When the gas-phase reaction HfF(OMe)3 → HfF(OMe)2 + OMe is calculated with ωB97M-V//PBE0-D3(BJ) (remark: not checked against measurements), the bond dissociation enthalpy at 298 K is 489.1 kJ mol⁻¹, the Gibbs energy change on reaction at 298 K and 1 bar is 432 kJ mol⁻¹, the Gibbs energy change on reaction at 500 K and 1 bar is 390 kJ mol⁻¹ and the Gibbs energy change on reaction at 700 K and 1 bar is 348 kJ mol⁻¹.

When the gas-phase reaction Mn(acac)2 → Mn(acac) + acac (acac: acetylacetonato) is calculated with ωB97M(2)//PBE0-D3(BJ) (remark: not checked against measurements), the bond dissociation enthalpy at 298 K is 438.3 kJ mol⁻¹.

When the gas-phase reaction SnMe3(OEt) → SnMe3 + OEt is calculated with CCSD(T)//PBE0-D3(BJ) (remark: not checked against measurements), the bond dissociation enthalpy at 298 K is 352.5 kJ mol⁻¹.

When the gas-phase reaction Zr(CH2SiMe3)Cl3 → ZrCl3 + CH2SiMe3 is calculated with PBE0-D3(BJ) (remark: not checked against measurements), the bond dissociation enthalpy at 298 K is 305.0 kJ mol⁻¹ and the entropy of reaction at 298 K and 1 bar is 192 J/(mol K).

When the gas-phase reaction WOF4(PMe3) → WOF4 + PMe3 is calculated with r²SCAN-D4//PBE0-D3(BJ) (remark: this method missed its lab check), the bond dissociation enthalpy at 298 K is 92.6 kJ mol⁻¹.

When the gas-phase reaction Si(NMe2)3(SMe) → Si(NMe2)3 + SMe is calculated with PBE0-D3(BJ) (remark: not checked against measurements), the bond dissociation enthalpy at 298 K is 365.4 kJ mol⁻¹ and the entropy of reaction at 298 K and 1 bar is 188 J/(mol K).

When the gas-phase reaction BH2I → BHI + H is calculated with ωB97M(2)//PBE0-D3(BJ) (remark: not checked against measurements), the bond dissociation enthalpy at 298 K is 435.5 kJ mol⁻¹.

When the gas-phase reaction Be(OH)2 → Be(OH) + OH is calculated with ωB97M-V//PBE0-D3(BJ) (remark: not checked against measurements), the bond dissociation enthalpy at 298 K is 582.8 kJ mol⁻¹, the Gibbs energy change on reaction at 298 K and 1 bar is 540 kJ mol⁻¹, the Gibbs energy change on reaction at 500 K and 1 bar is 511 kJ mol⁻¹ and the Gibbs energy change on reaction at 700 K and 1 bar is 483 kJ mol⁻¹.

When the gas-phase reaction Hf(OH)3 → Hf(OH)2 + OH is calculated with CCSD(T)//PBE0-D3(BJ) (remark: not checked against measurements), the bond dissociation enthalpy at 298 K is 515.3 kJ mol⁻¹.

When the gas-phase reaction Sc(triaz)3 → Sc(triaz)2 + triaz (triaz: 1,3-diisopropyltriazenido) is calculated with PBE0-D3(BJ) (remark: not checked against measurements; the functionals disagree widely), the bond dissociation enthalpy at 298 K is 436.2 kJ mol⁻¹ and the entropy of reaction at 298 K and 1 bar is 279 J/(mol K).

When the gas-phase reaction TiCl3(NHEt) → TiCl3 + NHEt is calculated with ωB97M(2)//PBE0-D3(BJ) (remark: not checked against measurements), the bond dissociation enthalpy at 298 K is 328.8 kJ mol⁻¹.

We ran ωB97M(2)//PBE0-D3(BJ) on the gas-phase reaction InF3(thf) → InF3 + THF (thf: tetrahydrofuran) (remark: this method missed its lab check) and found that its bond dissociation enthalpy at 298 K is 128.7 kJ mol⁻¹.